Computed values

crystal, system, functional, remark, result
Si→Al substitution at the WSi₂(110)/Si(111) junction interface, 1.95×10¹⁴ per cm², r2SCAN, the contact is strongly strained; an idealized interface; this method failed its lab check, E_seg (from bulk Si) -1.30 eV; interfacial segregation energy relative to bulk WSi₂ -0.39 eV; energy to move the dopant from the silicon interior to the WSi₂ interior -0.91 eV
Se in place of Ge or Si at the interface of Ge on Si(111), 1.95×10¹⁴ per cm², HSE06, -, E_seg (from bulk Si) 0.02 eV; E_seg (from bulk Ge) -0.16 eV; impurity energy in bulk germanium relative to bulk silicon 0.18 eV
As in place of Ge or Si at the interface of Si0.5Ge0.5 on Ge(001), 1.55×10¹⁴ per cm², r2SCAN, the alloy is an ordered stand-in, E_seg (from bulk Ge) -0.15 eV; interfacial segregation energy relative to bulk Si₀.₅Ge₀.₅ 0.06 eV; energy to move the dopant from the germanium interior to the Si₀.₅Ge₀.₅ interior -0.21 eV
"Si_(Ga,In) at the TiN(001)/In₀.₅Ga₀.₅As(001) interface", 1.44×10¹⁴ per cm², HSE06, a nearly equal site gives another shift; an idealized interface; the same calculation in r2SCAN failed its lab check on Si and Ge, interfacial segregation energy relative to bulk In₀.₅Ga₀.₅As -0.47 eV
substitutional Si on the Ga site at the InAs/GaSb(001) interface, 1.33×10¹⁴ per cm², r2SCAN, -, interfacial segregation energy relative to bulk GaSb -0.04 eV
"In-for-Ga substitution at the NiAl/GaAs interface, NiAl(001) ∥ GaAs(001)", 1.56×10¹⁴ per cm², HSE06, an idealized interface; the same calculation in r2SCAN failed its lab check on Si and Ge, interfacial segregation energy relative to bulk GaAs -0.08 eV
Se in place of Si at the interface of C54-TiSi2(311) on Si(111), 1.3×10¹⁴ per cm², r2SCAN, the contact is strongly strained; an idealized interface; this method failed its lab check, E_seg (from bulk Si) -2.00 eV; segregation energy referenced to the C54-TiSi₂ interior (negative favours the interface) -0.58 eV; dopant transfer energy from bulk Si to bulk C54-TiSi₂ -1.42 eV
Si→Bi substitution at the Y₃Si₅(0001)/Si(111) junction interface, 1.3×10¹⁴ per cm², r2SCAN, a lone dopant may differ; an idealized interface; this method failed its lab check, E_seg (from bulk Si) -0.71 eV; interfacial segregation energy relative to bulk Y₃Si₅ 0.54 eV; energy to move the dopant from the silicon interior to the Y₃Si₅ interior -1.25 eV
NiSi₂(110)/Si(110) interface with interstitial O, 0.8×10¹⁴ per cm², r2SCAN, an idealized interface; this method failed its lab check, E_seg (from bulk Si) -0.04 eV; interfacial segregation energy relative to bulk NiSi₂ -1.49 eV; ΔΦBn (doped − undoped) -0.02 eV
Si-on-Si₀.₇₅Ge₀.₂₅(001) heterojunction with Ga incorporated on an interfacial Ge or Si lattice site, 1.66×10¹⁴ per cm², HSE06, the alloy is an ordered stand-in, interfacial segregation energy relative to bulk Si₀.₇₅Ge₀.₂₅ 0.01 eV; E_seg (from bulk Si) -0.15 eV; dopant energy in bulk Si relative to bulk Si₀.₇₅Ge₀.₂₅ 0.16 eV
interstitial iron at an abrupt SiO₂/Si(110) interface, 0.8×10¹⁴ per cm², r2SCAN, a nearly equal site gives another shift; an idealized interface; this method failed its lab check, E_seg (from bulk Si) 0.13 eV; dopant-induced potential step at the SiO₂/Si interface (positive when SiO₂ bands rise relative to Si) 0.03 eV
"S_(Ge,Si) at the CoSi₂(001)/Si₀.₅Ge₀.₅(001) interface", 0.81×10¹⁴ per cm², r2SCAN, another sort of site lies lower; a nearly equal site gives another shift; the contact is strongly strained; an idealized interface; this method failed its lab check, interfacial segregation energy relative to bulk Si₀.₅Ge₀.₅ -1.85 eV; interfacial segregation energy relative to bulk CoSi₂ -1.02 eV
Ge_Si substitutional defect at the C54 TiSi₂(010)/Si(001) interface, 1.35×10¹⁴ per cm², HSE06, the contact is strongly strained; an idealized interface; the same calculation in r2SCAN failed its lab check, E_seg (from bulk Si) -0.12 eV; segregation energy referenced to the C54-TiSi₂ interior (negative favours the interface) -0.28 eV; dopant transfer energy from bulk Si to bulk C54-TiSi₂ 0.16 eV
Mg_Ga at the HfN(111)/GaN(0001) interface, 2.85×10¹⁴ per cm², r2SCAN, another sort of site lies lower; the reference site may not be converged; a lone dopant may differ; an idealized interface; this method failed its lab check on Si and Ge, interfacial segregation energy relative to bulk GaN -1.29 eV
C_Ge or C_Si at the Si₀.₅Ge₀.₅/Si(110) interface, 0.6×10¹⁴ per cm², r2SCAN, the alloy is an ordered stand-in, E_seg (from bulk Si) -0.08 eV; interfacial segregation energy relative to bulk Si₀.₅Ge₀.₅ -0.15 eV; change in ΔEv and ΔEc (Si₀.₅Ge₀.₅ − Si) 0.00 eV
Sn in place of Si at the interface of GaP on Si(001), 1.69×10¹⁴ per cm², r2SCAN, -, E_seg (from bulk Si) -0.09 eV; change in ΔEv and ΔEc (GaP − Si) 0.03 eV
In substituting for Si at the Si(110)/SiO₂ interface (abrupt model), 1.59×10¹⁴ per cm², r2SCAN, an idealized interface; this method failed its lab check, E_seg (from bulk Si) -0.20 eV
Si→N substitution at the Ti₅Si₃(0001)/Si(111) junction interface, 1.95×10¹⁴ per cm², HSE06, another sort of site lies lower; the contact is strongly strained; the reference site may not be converged; a lone dopant may differ; an idealized interface; the same calculation in r2SCAN failed its lab check, E_seg (from bulk Si) -4.18 eV; interfacial segregation energy relative to bulk Ti₅Si₃ -4.00 eV; energy to move the dopant from the silicon interior to the Ti₅Si₃ interior -0.19 eV
H_i at the InAs/GaSb(001) heterointerface, 1.33×10¹⁴ per cm², r2SCAN, -, interfacial segregation energy relative to bulk GaSb -0.02 eV; interfacial segregation energy relative to bulk InAs -0.06 eV; site-energy difference ΔE (InAs interior − GaSb interior) 0.04 eV
Si(001)/SiO₂ interface with roughness and interstitial Ni, 0.42×10¹⁴ per cm², r2SCAN, an idealized interface; this method failed its lab check, E_seg (from bulk Si) -0.17 eV; dopant-induced potential step at the SiO₂/Si interface (positive when SiO₂ bands rise relative to Si) 0.00 eV
C in place of Si at the interface of Ag(111) on Si(111), 0.65×10¹⁴ per cm², r2SCAN, an idealized interface; this method failed its lab check, E_seg (from bulk Si) -0.19 eV; ΔΦBn (doped − undoped) -0.02 eV
lanthanum substitution for nickel at the NiSi(100)/Si(111) interface, 1.3×10¹⁴ per cm², r2SCAN, another sort of site lies lower; the contact is strongly strained; an idealized interface; this method failed its lab check, interfacial segregation energy relative to bulk NiSi -2.59 eV
Ge→Si substitution at the NiGe(101)/Ge(111) junction interface, 0.9×10¹⁴ per cm², r2SCAN, an idealized interface; this method failed its lab check, E_seg (from bulk Ge) -0.29 eV; interfacial segregation energy relative to bulk NiGe 0.09 eV; ΔΦBn (doped − undoped) 0.00 eV
Te in place of Si at the interface of C54-TiSi2(311) on Si(111), 1.3×10¹⁴ per cm², HSE06, the contact is strongly strained; an idealized interface; the same calculation in r2SCAN failed its lab check, E_seg (from bulk Si) -1.90 eV; segregation energy referenced to the C54-TiSi₂ interior (negative favours the interface) -0.58 eV; dopant transfer energy from bulk Si to bulk C54-TiSi₂ -1.32 eV
"P in place of Si at the interface of SiO2 on Si(001), model with a dimer", 1.69×10¹⁴ per cm², HSE06, an idealized interface; this method failed its lab check, E_seg (from bulk Si) -0.26 eV
Mg in place of In at the interface of TiN(001) on InP(001), 1.43×10¹⁴ per cm², HSE06, a nearly equal site gives another shift; the reference site may not be converged; a lone dopant may differ; an idealized interface; the same calculation in r2SCAN failed its lab check on Si and Ge, interfacial segregation energy relative to bulk InP -0.81 eV
B substituting for Si at the NiSi₂(110)/Si(110) interface, 0.8×10¹⁴ per cm², r2SCAN, a nearly equal site gives another shift; the reference site may not be converged; an idealized interface; this method failed its lab check, E_seg (from bulk Si) -0.58 eV; interfacial segregation energy relative to bulk NiSi₂ -1.25 eV
cobalt substitution for nickel at the NiSi(010)/Si(001) interface, 0.84×10¹⁴ per cm², r2SCAN, an idealized interface; this method failed its lab check, interfacial segregation energy relative to bulk NiSi -0.08 eV; ΔΦBn (doped − undoped) 0.00 eV